Computed values

Formula & Symmetry & System & Theory & Remark & Result \\
\hline
ThHf2O6 & P-31m, No. 162 & - & GGA-PBEsol & - & Hill-averaged shear modulus GH 71.12 GPa; E_VRH 187.7 GPa; maximum zone-centre phonon frequency ω_max of the modelled cell 698.2 cm^-1; νH 0.319; longitudinal sound speed in the polycrystalline material 5.433 km/s; S-wave velocity of the polycrystalline material 2.799 km/s \\
CdSiCS & P3m1, No. 156 & - & RPBE & - & directional harmonic mean hole mass ⟨1/mh*⟩⁻¹ 0.408 m0 \\
GaSbTe3 & R3m & on the lattice of InSbTe3 & PBE+D3(BJ) & - & density of electronic states g(E) within roughly 0.2 eV on either side of the Fermi level 0.317 states/eV per atom; ħω_p (directional average) 2.055 eV; unscreened plasma frequency along c 2.099 eV; (ρλ)_avg over directions 56.82 10⁻¹⁶ Ω m²; ρλ figure of merit for basal-plane transport 56.80 10⁻¹⁶ Ω m²; product of resistivity and electron mean free path along the c direction 56.86 10⁻¹⁶ Ω m² \\
L12 Pt3Cd & - & - & GGA-PBEsol & - & density of electronic states g(E) within roughly 0.2 eV on either side of the Fermi level 0.904 states/eV per atom; mean Fermi velocity ⟨vF⟩ 4.377 10⁵ m/s; Hill-averaged shear modulus GH 63.56 GPa; E_VRH 174.3 GPa; elastic constant C11 278.6 GPa; elastic constant C12 198.8 GPa \\
Sn3GeSi2N8 & Pm, No. 6 & biaxially strained by +3% in the (001) plane & HSE06@PBE & - & calculated lowest direct band-gap energy E_dir 2.541 eV \\
Zr2MoN3 & P-3m1, No. 164 & - & SevenNet-0 (machine-learned potential) & - & Hill-averaged shear modulus GH 39.25 GPa; E_VRH 112.2 GPa; elastic constant C11 305.6 GPa; elastic constant C12 234.5 GPa; elastic constant C13 247.0 GPa; elastic constant C33 330.6 GPa \\
Rb2CoSe2 & Ibam, No. 72 & - & MACE-MPA-0 (machine-learned potential) & not the ground state & volume 33 Å³ per atom \\
Hf2NbMoSi4 & Pmmm, No. 47 & - & PET-OMAD-S (machine-learned potential) & - & formation energy -0.4 eV atom⁻¹ \\
Si3GeO8 & R-3 & - & rigid-ion Morse (force field) & - & volume 8 Å³ per atom \\
AuAgSn2In2 & P-6m2, No. 187 & - & PET-OMat-S (machine-learned potential) & - & volume 24 Å³ per atom \\
Fe2CoNi & P4/mmm, No. 123 & with the lattice vectors of Fe2CoPd & PET-OMat-S (machine-learned potential) & - & frequency of the lowest Γ-point optical mode (negative values denote imaginary frequencies) 119.6 cm^-1 \\
Mo4SSe7 & P3m1, No. 156 & biaxially strained by +1.6% in the (0001) plane & GFN1-xTB (tight binding) & doubtful: it relaxed to a cell whose proportions differ from the given one's by over 8% & directional harmonic mean hole mass ⟨1/mh*⟩⁻¹ 1.365 m0; E_strain 4.938 meV atom⁻¹; average in-plane stress (tensile positive) 2.405 GPa \\
SrCaO2 & Pnma, No. 62 & - & MACE-MPA-0 (machine-learned potential) & without LO-TO splitting & top zone-centre optical mode 540 cm^-1 \\
RbFe2Bi2 & I4/mmm & no spin & PW91 & - & density of electronic states g(E) within roughly 0.4 eV on either side of the Fermi level 1.296 states/eV per atom \\
SiC7 & P-43m, No. 215 & - & HSE06 hybrid DFT & - & calculated lowest direct band-gap energy E_dir 4.405 eV \\
L10 NiFe & P4/mmm, No. 123 & at a pressure of 6 GPa & GGA-PBEsol & - & ΔV/V0 -2.748 % \\
PdCuTi4 & P4/mmm & - & MACE-MPA-0 (machine-learned potential) & without LO-TO splitting & top zone-centre optical mode 241 cm^-1 \\
CdCu3O4 & Pm, No. 6 & at a pressure of 10 GPa & r2SCAN+SOC & - & density of states at the Fermi energy 0.528 states/eV per atom \\
FeCoNi & Imm2 & +3% uniaxial strain along [010], other dimensions held & DFT-LDA & - & mean Fermi velocity ⟨vF⟩ 2.218 10⁵ m/s; highest spin magnetic moment among all atomic sites 2.218 μB; E_strain 6.055 meV atom⁻¹; uniaxial tensile stress (negative in compression) 8.004 GPa \\
CrSO6 & P4mm, No. 99 & - & GGA-PBEsol & - & density 2.889 g/cm³; mean nearest-neighbor separation 1.556 Å; lattice constant a 4.645 Å; c lattice constant 4.797 Å; average S-site bond length (6 nearest neighbors) 1.867 Å \\
SrCaSn2O6 & I-42m, No. 121 & - & MACE-MPA-0 (machine-learned potential) & - & frequency of the lowest Γ-point optical mode (negative values denote imaginary frequencies) -136.7 cm^-1 \\
PdNi & P-6m2, No. 187 & - & GGA-PBEsol & - & ab-plane unscreened plasma frequency 6.011 eV; unscreened plasma frequency along c 6.059 eV; (ρλ)_avg over directions 5.304 10⁻¹⁶ Ω m²; ρλ figure of merit for basal-plane transport 5.674 10⁻¹⁶ Ω m²; product of resistivity and electron mean free path along the c direction 4.692 10⁻¹⁶ Ω m²; νH 0.358 \\
Ta3TiSi8 & C222, No. 21 & -1.2% axial strain in the [010] direction & LAK & - & density of electronic states g(E) within roughly 0.4 eV on either side of the Fermi level 0.264 states/eV per atom; E_strain 2.097 meV atom⁻¹; uniaxial tensile stress (negative in compression) -3.903 GPa \\
V2Pt3SSe9 & P3m1, No. 156 & - & DFT-LDA & doubtful: it includes the strain energy of another functional's geometry & formation energy -0.5 eV atom⁻¹ \\